Calculated properties

Formula & System & Method & Remark & Result \\
\hline
β-gallium sesquioxide & $\mathrm{Vac_{O}}$, ground-state configuration in each charge state & DD-r2SCAN & not checked against measurements & relaxation volume (charge 0) -2.6 Å³; slope of the formation energy with tensile biaxial strain in the (001) plane (charge 0) 91 meV/%; slope of the formation energy with tensile strain under uniaxial stress along [100] (charge 0) -42 meV/% \\
AlMe2(OiPr) adsorbed on bare rutile SnO2(110) & coverage 0.78 per nm², intact & r2SCAN+rVV10 & not checked against measurements; the gap nearly closes, so it's sensitive to the cell and method; depends on the slab's thickness; counts from the monomer, though the vapour can be largely dimers; at best metastable, as a reacted form is lower in r2SCAN+rVV10 & adsorption energy (negative if bound) -3.59 eV \\
interstitial H near the interface of amorphous Al2O3 on β-Ga2O3(-201) & on the a-Al$_2$O$_3$ side, 1.2 Å from interface 2, bonds: 1 O at charge +1, 1 Ga at charge -1 & hybrid DFT (HSE06) & one site in one model; shallow levels aren't counted & stable charge with the Fermi level at the VBM of β-Ga2O3 1 e; stable charge with the Fermi level at the CBM of β-Ga2O3 -1 e \\
gaseous SnF2Br & name: bromodifluorotin & ωB97M-V//ωB97X-D3(BJ) & - & change in the cation's energy on relaxing from the neutral's geometry -0.99 eV; change in the anion's energy on relaxing from the neutral's geometry -0.67 eV \\